First-principles data

ωB97X-D3(BJ) run on the product complex of the gas-phase ligand exchange Rh(Me-amd)(CO)2 + GeH4 → RhH(CO)2 + GeH3N(C(CH3)(NCH3))(CH3), singlet; Me-amd: N,N'-dimethylacetamidinate finished: entropy with respect to the infinitely separated reactants (298 K, 1 bar) = -149.3 J/(mol K), Rh···Ge separation in the additional bonding contact between the reactants = 3.02 Å, Mayer bond order of the extra rhodium–germanium bond connecting the two reactant fragments = 0.16, net Hirshfeld charge on the first reactant moiety = 0.00 e
PBEsol ΔSCF on r2SCAN+rVV10 geometries run on α-cristobalite SiO2(101) surface with 4.9 single silanol groups per nm², C atom (in C10H15Sr; bonded to 3 C and Sr; one of 5 alike) of reacted Sr(C5Me5)2 (split into C10H15Sr (on O) and C10H16 (with H from the slab, with no bond to the surface)), at a coverage of 0.61/nm² (remark: its lab check passed, but had no case like this; other products may be lower) finished: C 1s binding energy (referenced to the vacuum level of the adsorbate-free surface, calibrated to one measured line) = 288.68 eV
r2SCAN ΔSCF run on monoclinic HfO2(010) between W(110) electrodes with 5.6 more O per nm², Hf atom (bonded to 6 O at 2.03 to 2.17 Å; 2.0 Å from the defect's centre; 2.8 Å into the monoclinic HfO2(010) from the electrode's outer plane) at an O vacancy (1.8 Å into the monoclinic HfO2(010) from the electrode's outer plane) in a stack (remark: atoms' shifts narrowly missed their lab check; one small model of the interface; a final state screened by an electron from the metal, up to 1 eV under the poorly screened one; the oxide's binding energies are probably too high) finished: Fermi-referenced Hf 4f binding energy of the solid minus the vacuum-referenced value for HfF4 gas = -9.23 eV
LC-ωPBE-D3(BJ)/SMD//B3LYP-D4 run on the aqueous oxidation of the Si-H bond of Si(OSiH3)2(SiH3)-H (a cluster model of silicon's native oxide) by ClO⁻, 3 further explicit waters, etchant at 1 mol/L, multistep oxidation (remark: this method missed its lab check) finished: ΔG_RC relative to isolated reactants (T = 25 °C) = 40.2 kJ mol⁻¹, ΔG(separated reactants → intermediate adduct) at 25 °C = 29.9 kJ mol⁻¹, Gibbs energy of TS II relative to the separated reactants, H–O bond formation, Si–H bond cleavage and O–Cl bond cleavage, 25 °C = 86.8 kJ mol⁻¹, G_rel of the product complex (25 °C, reference: infinitely separated reactants) = -406.1 kJ mol⁻¹
HSE06 run on α-Al2O3 (space group #167), Nb at the Al position, charge -1, spin 3/2, about C3 symmetry, nucleus: Al with 6 O at 1.81 to 1.98 Å, 3.55 Å from the atom with the most spin, mean of 3 alike (remark: the isotropic part lacks core polarization) finished: ²⁷Al Fermi contact coupling A_iso = 6.56 MHz, ²⁷Al anisotropic hyperfine constant b (A∥ = a + 2b) = 0.57 MHz
r2SCAN run on SiC (space group P63mc), B on Si's site at the C core of the Frank partial of vacancy type, 4H polytype, Burgers vector 1/4[0001], line along ⟨11-20⟩, fault plane (0001), lowest core structure found, one defect per 12.3 Å of line finished: shortest interatomic distance from B in the bulk crystal (charge state -1) = 1.76 Å, Löwdin partial charge of B in the bulk for the -1 charge state = 0.10 e
RPBE on r2SCAN geometries run on clean TiN(100), one impact of a neutral 25 eV Kr atom, normal incidence, impact line 1.08 Å from a top N atom and 1.12 Å from a Ti atom 0.2 Å below the top, slab at 0 K, at peak force on the projectile (remark: not checked against measurements; one trajectory, not a mean) finished: potential energy relative to the slab at rest and the projectile at infinity = 12.84 eV
HSE06-D3(BJ)//r2SCAN+rVV10 run on (110) CuCl, ligand transfer Cl* + Al(CH3)3 → CH3* + AlCl(CH3)2, which hands CH3 to a top Cu atom (originally bonded to 3 Cl), 1.60 nm² surface cell (remark: not checked against measurements; the product has a lower form; the whole slab distorted, so it may not be the real surface) finished: reaction energy from the separated reactants to the separated products = 1.07 eV
HSE06 on r2SCAN geometries run on amorphous Ga-Zn oxide (Ga:Zn = 2:1), O atom (bonded to 2 Ga and 1 Zn; 2.94 Å from the defect) at an O vacancy holding two H (charge +2; as one H on metal and a hydroxyl; the missing O was bonded to 2 Ga and 1 Zn; nearest metals Ga at 1.8 Å, Ga at 1.9 Å, Zn at 3.2 Å, Ga at 3.4 Å and Ga at 3.5 Å) (remark: such values missed their lab check; a learned potential made the glass) finished: ¹⁷O quadrupole coupling constant (C_Q) = 5.62 MHz
LDA run on an α-In2Se3-type monolayer of AlInSSe2 (Se-Al-S-In-Se from the bottom), the polar form is the one with its fourfold metal below, in a form with sixfold metals and the middle anion centred (AbCaB), on the polar form's lattice (remark: not checked against measurements) finished: energy relative to the polar form = 343.97 meV per 5-atom cell
RPBE//rev-vdW-DF2 run on the reaction CH3I* → CH3* + I* on Sc/Si-terminated ScSi(010) (axes c < a < b) (remark: not checked against measurements) finished: reaction energy at infinite separation of the adsorbed species = -2.29 eV
r2SCAN run on Cu diffusion along the Σ13 (510)[001] symmetric tilt grain boundary in fcc Al (remark: this method missed its lab check) finished: energy of substitutional Cu relative to the lowest-energy Cu configuration there = 0.00 eV, excess energy of the Cu_Al–V_Al defect complex over the most favorable Cu state there = 0.25 eV, energy penalty for Cu as an interstitial or interstitialcy relative to its most stable state there = 0.10 eV
r2SCAN run on ordered AlSb0.125As0.875 (space group #216), interstitial Co, ordered alloy finished: QTAIM charge of the Co atom with the defect in the +1 charge state = 0.13 e
ωB97M-V/SMD//B3LYP-D4 run on Zn–S bond cleavage in Zn(OH)(H2O)2-SH (a cluster model of ZnS) by H3PO4 in aqueous solution, 3 additional explicit water molecules, 1 M etchant, alternative to the lowest pathway found, incoming group binds to the metal first (remark: this method missed its lab check; the metal has fewer neighbors than in many solids, so may react far more easily than its film; the metal may hold too few waters; ωB97M-V's barriers on metals are below measured ones) finished: effective activation Gibbs energy at 25 °C (maximum rise above the lowest preceding minimum, reactants included) = 66.3 kJ mol⁻¹
harmonic transition-state theory on optB88-vdW//rev-vdW-DF2 run on CH3OH* → CH2OH* + H* on Ir(111) precovered with 7.8 CO/nm², surface cell area 1.03 nm² (remark: the same calculation in rev-vdW-DF2 missed its lab check on clean surfaces' barriers; the layer rearranges into a higher form than its reference, and a lower one may exist) finished: log10 of the forward rate constant in s⁻¹ at 200 °C = 2.0, log10 of the forward rate constant in s⁻¹ at 300 °C = 3.8, log10 of the forward rate constant in s⁻¹ at 400 °C = 5.1, log10 of the reverse reaction rate per site in s⁻¹ at unit coverages and 300 °C = 4.8, log10 of the probability of reaction per impinging gas molecule at 300 °C, provided the layer does not block it = -9.5
DD-PBE0 on r2SCAN geometries run on one extra Ag atom in porous carbon-doped silicon oxide (SiCOH) with two methyl groups for each three Si, midgap Fermi level (remark: not checked against measurements; the glass is a bond-switching model) finished: most stable charge state = 1 e